MgPdZnGa₂ (P2₁/m) by r2SCAN → density of states at the Fermi level 0.22 per eV per atom